With PBEsol, we obtain for the polar Pca2₁ phase of ZrO₂ with 6.25 cat.% Ga and compensating vacancies on 1.56% of O sites (zero external stress, one special quasi-random Zr₃₀Ga₂O₆₃ cell, domain-wall-free switching with interchange of the spacer and polar layers) (remark: the same calculation in r2SCAN+rVV10 missed its lab check; real films switch at far lower fields) an ideal coercive field from the steepest point of the switching energy profile, forward of 6.2 MV/cm and an intrinsic coercive field from max. dE/dP along the path, backward switching of 3.5 MV/cm.
Calculations on Y,Nb-codoped polar orthorhombic HfO₂ (Pca2₁) with 6.25% Y and 6.25% Nb on the cation sites (zero stress, single Hf₂₈Y₂Nb₂O₆₄ SQS, homogeneous polarization switching via Pbcm, O ions crossing the cation planes) with PBEsol (remark: the same calculation in r2SCAN+rVV10 missed its lab check; real films switch at far lower fields) yield an ideal coercive field from the steepest point of the switching energy profile, forward of 18.2 MV/cm and an intrinsic coercive field from max. dE/dP along the path, backward switching of 18.0 MV/cm.
Calculations on polar orthorhombic (Pca21) HfO2 ((011) film at +2% biaxial strain, uniform polarization reversal with the polar and spacer layers swapping roles) with r2SCAN+rVV10 (remark: this method missed its lab check; real films switch at far lower fields) yield an ideal coercive field from the steepest point of the switching energy profile, forward of 13.2 MV/cm and an intrinsic coercive field from max. dE/dP along the path, backward switching of 13.1 MV/cm.
Calculations on polar orthorhombic (Pca21) HfO2 with Nb on 6.25% of the cation sites and N on 3.12% of the anion sites (stress-free, one quasi-random Hf30Nb2O62N2 cell, uniform polarization reversal with the polar and spacer layers swapping roles) with r2SCAN+rVV10 (remark: this method missed its lab check; real films switch at far lower fields) yield an ideal coercive field from the steepest point of the switching energy profile, forward of 14.3 MV/cm and an intrinsic coercive field from max. dE/dP along the path, backward switching of 15.0 MV/cm.